Calculated properties

orthorhombic ordered In₀.₅Ga₀.₅N [Pmc2₁], (110) surface, terminated by InGaN₂ over InGaN₂
functional: DFT-r2SCAN
perpendicular relaxation of the outermost gallium atoms away from the slab's central plane: -0.37 angstrom
perpendicular relaxation of the outermost indium atoms away from the slab's central plane: -0.14 angstrom

CaPtGa [Pnma], (101) surface, ending in Ca2Pt over Ga
functional: DFT-r2SCAN
perpendicular relaxation of the outermost calcium atoms away from the slab's central plane: 0.04 angstrom
perpendicular relaxation of the outermost platinum atoms away from the slab's central plane: -0.51 angstrom

tetragonal BiGd₂O₂ [I4/mmm], (101) surface, terminated by Gd over O
functional: DFT-r2SCAN
perpendicular relaxation of the outermost gadolinium atoms away from the slab's central plane: -0.22 angstrom

rhombohedral Ga₂La₂Te [R3̄m], (011̄5) surface, terminated by Ga over La
functional: r²SCAN+rVV10
perpendicular relaxation of the outermost gallium atoms away from the slab's central plane: -0.08 angstrom

cubic Ho₂O₃ [Ia3̄], (201) surface, terminated by O over Ho, HoO₂, 2 O and O
functional: DFT-r2SCAN
perpendicular relaxation of the outermost oxygen atoms away from the slab's central plane: -0.07 angstrom

cubic In₂LiRh [Fm3̄m], (111) surface, terminated by a half-occupied layer of Li over In
functional: DFT-r2SCAN
perpendicular relaxation of the outermost lithium atoms away from the slab's central plane: -0.01 angstrom

monoclinic C₁₂H₆Br₂Cu₂FeN₈ [C2/c], (001) surface, terminated by H over H
functional: r²SCAN+rVV10
perpendicular relaxation of the outermost hydrogen atoms away from the slab's central plane: -0.06 angstrom

rhombohedral S₂Sn [R3̄m], (0001) surface, terminated by S over Sn
functional: r²SCAN+rVV10
perpendicular relaxation of the outermost sulfur atoms away from the slab's central plane: 0.00 angstrom

tetragonal MoNb₂Rh [P4/mmm], (001) surface, terminated by a half-occupied layer of Rh over Nb
functional: DFT-r2SCAN
perpendicular relaxation of the outermost rhodium atoms away from the slab's central plane: -0.27 angstrom

Cu3Au-type Ir₃Ti, (110) surface, terminated by a half-occupied layer of Ir over TiIr
functional: DFT-r2SCAN
perpendicular relaxation of the outermost iridium atoms away from the slab's central plane: -0.16 angstrom

hexagonal CaSiZn [P6₃/mmc], (101̄2) surface, terminated by ZnSi over 2 Ca
functional: DFT-r2SCAN
perpendicular relaxation of the outermost zinc atoms away from the slab's central plane: -0.15 angstrom
perpendicular relaxation of the outermost silicon atoms away from the slab's central plane: -0.12 angstrom

monoclinic Ba₃Ge₂N₂ [P2₁/m], (201̄) surface, terminated by Ba over Ba and BaGeN
functional: r²SCAN+rVV10
perpendicular relaxation of the outermost barium atoms away from the slab's central plane: -0.06 angstrom

orthorhombic Au₂BaGeTe₄ [I222], (010) surface, terminated by 2 Te over BaAu₂Ge
functional: r²SCAN+rVV10
perpendicular relaxation of the outermost tellurium atoms away from the slab's central plane: 0.11 angstrom

hexagonal BMg₃N₃ [P6₃/mmc], (101̄0) surface, terminated by Mg₂N over Mg₂B₂N₄
functional: DFT-r2SCAN
perpendicular relaxation of the outermost magnesium atoms away from the slab's central plane: -0.14 angstrom
perpendicular relaxation of the outermost nitrogen atoms away from the slab's central plane: -0.12 angstrom

monoclinic CaMoO₃ [P2₁/c], (001) surface, terminated by 2 O over Ca
functional: r²SCAN+U
perpendicular relaxation of the outermost oxygen atoms away from the slab's central plane: -0.19 angstrom

rhombohedral F₆WZn [R3̄], (011̄2) surface, terminated by a half-occupied layer of F over 2 F and ZnW
functional: r²SCAN+U
perpendicular relaxation of the outermost fluorine atoms away from the slab's central plane: 0.04 angstrom

tetragonal AgBaCuSb₂ [P4/nmm], (112) surface, terminated by Cu over Sb
functional: r²SCAN+rVV10
perpendicular relaxation of the outermost copper atoms away from the slab's central plane: -0.62 angstrom

LaMgNi4 [F-43m], (110) surface, ending in half a plane of Ni over LaMgNi2
functional: DFT-r2SCAN
perpendicular relaxation of the outermost nickel atoms away from the slab's central plane: -0.34 angstrom

Ni3Sn-type Al₃La [P6₃/mmc], (101̄0) surface, terminated by La over Al
functional: DFT-r2SCAN
perpendicular relaxation of the outermost lanthanum atoms away from the slab's central plane: -0.18 angstrom

B1 BiLa, (111) surface, terminated by a half-occupied layer of La over Bi
functional: r²SCAN+rVV10
perpendicular relaxation of the outermost lanthanum atoms away from the slab's central plane: -0.44 angstrom

orthorhombic CCo₂PSc [Cmcm], (001) surface, terminated by a half-occupied layer of ScP over Co
functional: DFT-r2SCAN
perpendicular relaxation of the outermost scandium atoms away from the slab's central plane: -0.19 angstrom
perpendicular relaxation of the outermost phosphorus atoms away from the slab's central plane: -0.04 angstrom

B2 GaRh [Pm3̄m], (100) surface, terminated by a half-occupied layer of Ga over Rh
functional: DFT-r2SCAN
perpendicular relaxation of the outermost gallium atoms away from the slab's central plane: -0.25 angstrom

triclinic O₈SeTe₃ [P1̄], (001) surface, terminated by O over Se
functional: r²SCAN+rVV10
perpendicular relaxation of the outermost oxygen atoms away from the slab's central plane: -0.04 angstrom

tetragonal Al₂MnTe₄ [I4̄2m], (103) surface, terminated by Te over Al
functional: r²SCAN+rVV10
perpendicular relaxation of the outermost tellurium atoms away from the slab's central plane: 0.13 angstrom

monoclinic Mn₂MoP₁₂ [C2/c], (001) surface, terminated by P over Mn
functional: DFT-r2SCAN
perpendicular relaxation of the outermost phosphorus atoms away from the slab's central plane: -0.17 angstrom

monoclinic C₁₂H₁₂Cl₄Cu₂N₆ [C2/c], (110) surface, terminated by H over H (out of CH₂), N, H, CH (out of CH₂), C and 2 C
functional: r²SCAN+rVV10
perpendicular relaxation of the outermost hydrogen atoms away from the slab's central plane: -0.18 angstrom

rhombohedral PtSe [R3̄m], (101̄10) surface, terminated by a half-occupied layer of Se over Pt
functional: r²SCAN+rVV10
perpendicular relaxation of the outermost selenium atoms away from the slab's central plane: 0.01 angstrom

WMo2 [Fmmm], (111) surface, ending in half a plane of W over Mo
functional: DFT-r2SCAN
perpendicular relaxation of the outermost tungsten atoms away from the slab's central plane: -0.22 angstrom

tetragonal GeTa₂ [I4/mcm], (101) surface, terminated by Ta over Ge
functional: DFT-r2SCAN
perpendicular relaxation of the outermost tantalum atoms away from the slab's central plane: -0.30 angstrom

hexagonal BSi₃Tb₅ [P6₃/mcm], (101̄0) surface, terminated by Si over Tb
functional: DFT-r2SCAN
perpendicular relaxation of the outermost silicon atoms away from the slab's central plane: -0.15 angstrom

monoclinic Ba₂Sb₃ [P2₁/c], (010) surface, terminated by Sb over Sb (out of BaSb), Ba (out of BaSb) and Sb
functional: r²SCAN+rVV10
perpendicular relaxation of the outermost antimony atoms away from the slab's central plane: -0.31 angstrom

Y6PtSe5 [C2/m], (10-1) surface, ending in Y over Y4PtSe5
functional: DFT-r2SCAN
perpendicular relaxation of the outermost yttrium atoms away from the slab's central plane: -0.35 angstrom